| formula | symmetry | case | method | remark | result |
|---|---|---|---|---|---|
| wurtzite AlN with B on an Al site and O on an N site, paired, at the 180° domain wall on (11-20) | - | armchair IDB, pair at (0.333, 0.667, 0) and (-0.333, 0.333, 0) of nonpolar parent cell, total charge +1, DW area 107 Å²/pair, moving DW kept flat | LDA on r2SCAN+rVV10 geometries | not checked against measurements; uncorrected for its images' field, which can attract the wall | Ea for domain-wall motion past the defect (overall, easy direction) 2.664 eV; overall activation energy for the domain wall to cross the defect, harder direction 2.900 eV |
| gas-phase addition pathway from MoOF4 + HCl to Mo(OH)ClF4 | - | - | transition-state theory with Eckart tunneling on ωB97M-V//ωB97X-D3(BJ) | not checked against measurements; may be far slower at low pressure | log10 per-collision reaction probability (HPL, 100 °C) -19.9; log10 per-collision reaction probability (HPL, 200 °C) -16.6; log10 per-collision reaction probability (HPL, 300 °C) -14.4; log10 per-collision reaction probability (HPL, 400 °C) -12.8 |
| amorphous In-Ga-Zn oxide (In:Ga:Zn = 3:1:2) | - | In atom (bonded to 6 O; 2.60 Å from the defect) at interstitial H (charge +1; as a hydroxyl; nearest metals In at 2.6 Å, In at 2.7 Å, In at 2.8 Å, Ga at 2.8 Å and In at 2.9 Å) | r²SCAN | such values missed their lab check, which had only other elements; a learned potential made the glass | ¹¹⁵In NMR quadrupolar coupling parameter C_Q -149 MHz; EFG tensor asymmetry 0.85 |
| amorphous SiOCN with 11% H (modelled as Si40O40N18C10H14) | - | reaction Si-C + H2 → Si-H + H-C of one molecule with one Si-C bond, at one 1.83 Å bond picked as typical, with the attacked Si bonded to 1 O, 1 N and 2 C, and the leaving C to 4 Si at angles of 105°, 107° and 117° to the bond | r2SCAN+rVV10 | the glass is a bond-switching model; other bonds change too | transition-state ΔZPE with respect to the free molecule and the bare glass 0.16 eV |
| wurtzite ZnO co-doped with Na (4.17% of cation sites) and B (4.17% of cation sites) | - | relaxed lattice parameters and positions (zero stress), one Zn44Na2B2O48 SQS, no configurational averaging | r2SCAN+rVV10 | - | mean Z*⊥(O), perpendicular to c -2.05 e; average Born effective charge of O along the c axis -2.10 e |
| freestanding rutile-type SnO2 (P42/mnm) nanosheet with (101) faces and a thickness of 4 cation layers | - | nothing adsorbed on either face | r2SCAN+rVV10 | not checked against measurements; the k-mesh can miss a band edge | ionization energy averaged over both surfaces 7.54 eV; electron affinity χ (two-surface average) 6.24 eV; theoretical Eg (counting any surface states) 1.30 eV |
| diamond-cubic germanium | Fd-3m | substitutional copper (Cu_Ge), defects of charge -3 at 1 × 10²⁰ cm⁻³, no scattering by free electrons or holes | PBEsol (partly with r2SCAN force constants) + T-matrix and Boltzmann transport | the same calculation in r2SCAN missed its lab check on dopants that give free carriers; from a small supercell, whose images affect the defect strongly; the host's gap nearly or wholly closes in this functional; sensitive to a small gap between the defect's levels | κL reduction at 300 K 36 %; excess thermal resistivity at 300 K 12 m K/kW |
| near-interface regular oxygen atom, a-Al2O3 on a-In3GaZn2O8 | - | 3.2 Å into the amorphous Al2O3 from interface 2, total charge +1, reaction: O-H → H on another O, sought towards the channel's middle | HISS | one path at one site in one model; the bonds that change differ from those named; the products have a lower arrangement; not checked against measurements | reverse barrier 1.05 eV; reaction energy ΔEr (EFS − EIS) 0.09 eV |